Calculated properties

With rev-vdW-DF2, we obtain for Al(C₂H₅)₂F* on Al-terminated Ni₂Al₃(10-11) (remark: this method missed its lab check) an adsorption energy (negative values indicate binding) of -1.89 eV and a formation energy referenced to solid Al and gas-phase CH₄, HF and H₂ of -0.37 eV.